We ran r2SCAN shifted to the HSE06 gap on Li3Ca2RuO6 (space group C2/m) and found that its long-wavelength refractive index is 2.05, its high-frequency relative permittivity is 4.19, its optical constant n at 589 nm is 2.14, its zero-frequency electronic birefringence Δn(0) is 0.055, its birefringence at 589 nm is 0.057 and its Abbe number is 14.
We ran r2SCAN+rVV10 on CsHgPuSe3 (space group Cmcm) and found that its magnetisation μ0M is 0.31 T.
When YCuMnTe3 (space group Cmcm) is calculated with r2SCAN+rVV10, the average manganese spin moment with its induced spin polarisation included is 5 μ_B.
We ran r²SCAN on Gd5Y3O12 (space group I2_12_12_1) and found that its band gap pressure coefficient is 13.4 meV/GPa, its calculated derivative of the band gap with respect to ln V is -1.92 eV, its calculated aV (lowest direct gap) is -2.36 eV, its d ln M/d ln V is 0.02 and its K is 144 GPa.